| Crystal | Symmetry | System | Theory | Result | experiment |
|---|---|---|---|---|---|
| ordered AlTe₀.₅S₀.₅ | P4/mmm | - | PET-OMat-S (machine-learned potential) | lowest optical-branch frequency at the BZ center (negative for an imaginary mode) -175.1 cm^-1 | - |
| Au₂PtTi₃ | P4/mmm | - | MACE-MPA-0 (machine-learned potential) | lowest optical-branch frequency at the BZ center (negative for an imaginary mode) 52.43 cm^-1 | - |
| Co₂UGe₂ | I4/mmm | ε_biax = +2.4% in the (001) plane, all other strains zero | SevenNet-l3i5 (machine-learned potential) | lowest optical-branch frequency at the BZ center (negative for an imaginary mode) 42.39 cm^-1 | - |
| PbGeO₃ | Pmmn | - | rev-vdW-DF2 | lowest optical-branch frequency at the BZ center (negative for an imaginary mode) -169.2 cm^-1; E_onset (α = 10 μm⁻¹) 3.280 eV; 589 nm reflectivity 19.87 %; refractive index at 589 nm 2.608; extinction coefficient at 589 nm 0.000; refractive index at 193 nm 2.266 | PbGeO3 (phase not stated): refractive index 2.042 (mean index) |
| PaRbF₆ | Cmme | - | PET-MAD-S 1.6+D3(BJ) (machine-learned potential) | lowest optical-branch frequency at the BZ center (negative for an imaginary mode) -83.13 cm^-1 | - |
| beta-Mn2V2O7 | C2/m | -2.4% biaxial strain in the (001) plane | GAM | lowest optical-branch frequency at the BZ center (negative for an imaginary mode) 56.65 cm^-1 | - |
| ScPtAg2 | P4/mmm | - | HSE06 | lowest optical-branch frequency at the BZ center (negative for an imaginary mode) 76.06 cm^-1 | - |
| Ni₃Co₄ | Cm | - | PET-OMat-S (machine-learned potential) | lowest optical-branch frequency at the BZ center (negative for an imaginary mode) 156.8 cm^-1 | - |
| CuPt-ordered GaP₀.₅As₀.₅ | - | at 0.5 GPa | LDA | lowest optical-branch frequency at the BZ center (negative for an imaginary mode) 68.75 cm^-1 | - |
| PbSr₂O₄ | I4/mmm | - | BEEF-vdW | lowest optical-branch frequency at the BZ center (negative for an imaginary mode) -55.81 cm^-1 | - |
| RhIrBa₂As₂F₂ | P4̄m2 | - | PET-MAD-S 1.6 (machine-learned potential) | lowest optical-branch frequency at the BZ center (negative for an imaginary mode) 59.58 cm^-1 | - |
| CrRhNi6 | Fmmm | - | MACE-MPA-0 (machine-learned potential) | lowest optical-branch frequency at the BZ center (negative for an imaginary mode) 109.3 cm^-1 | - |
| CdMgCs₄Ge₂ | C2/m | - | PBEsol | lowest optical-branch frequency at the BZ center (negative for an imaginary mode) 34.37 cm^-1 | - |
| CsVCl6 | C2/m | - | SevenNet-0 (machine-learned potential) | lowest optical-branch frequency at the BZ center (negative for an imaginary mode) 32.65 cm^-1 | - |
| Ag7In | Fm-3m | - | vdW-DF-C09 | lowest optical-branch frequency at the BZ center (negative for an imaginary mode) 68.59 cm^-1 | - |
| ZnSn₂MgTe₄ | P2/m | - | PET-MAD-S 1.6 (machine-learned potential) | lowest optical-branch frequency at the BZ center (negative for an imaginary mode) -47.12 cm^-1 | - |
| CuNiY | Pmma | - | HSE06 | lowest optical-branch frequency at the BZ center (negative for an imaginary mode) 69.61 cm^-1 | - |
| AgSc2AsSe2 | I-4m2 | - | PET-OMat-S (machine-learned potential) | lowest optical-branch frequency at the BZ center (negative for an imaginary mode) 26.32 cm^-1 | - |
| CdMgSeTe | P3m1 | - | PBEsol | lowest optical-branch frequency at the BZ center (negative for an imaginary mode) 35.10 cm^-1 | - |
| Na₂H₁₁PO₈ | Pmn2₁ | ε_[100] = -1.5%, uniaxial | rVV10 | lowest optical-branch frequency at the BZ center (negative for an imaginary mode) 54.41 cm^-1 | - |
| Ti₂N₂Se | P6₃/mmc | - | PBEsol | lowest optical-branch frequency at the BZ center (negative for an imaginary mode) 84.51 cm^-1 | - |
| RuCuCo | P3m1 | - | PET-OMat-S (machine-learned potential) | lowest optical-branch frequency at the BZ center (negative for an imaginary mode) 64.64 cm^-1 | - |
| CdCuAgSiSe₄ | I4̄ | - | PET-OMat-S (machine-learned potential) | lowest optical-branch frequency at the BZ center (negative for an imaginary mode) 36.07 cm^-1 | - |
| AlCo₂Ge | Fm3̄m | - | BEEF-vdW | lowest optical-branch frequency at the BZ center (negative for an imaginary mode) 198.2 cm^-1 | - |